Computed values

- ScInGaAl3P6 in P3: HSE theoretical band gap 2.51 eV
- SrCd3S4 in P4/mmm: AK13 theoretical band gap 0.95 eV
- RuRh3 in Pm-3m: DFT-LDA theoretical band gap 0.00 eV
- AgMnInTe3 in P1: HSE theoretical band gap 1.30 eV
- In3AlSb3As in Cm, -1.5% uniaxial strain along [100], other dimensions held: DFT-LDA (remark: doubtful: the gap is so narrow that the bands may be crossed or inverted) theoretical band gap 0.07 eV
- Rb2KTlBr4 in P2/m: RS-DDH theoretical band gap 5.97 eV
- Li2TaNbO4 in P-3m1, 2 + 2 superlattice: PBEsol+DMFT theoretical band gap 1.68 eV
- LaPdInGa2 in F222: HSE theoretical band gap 0.00 eV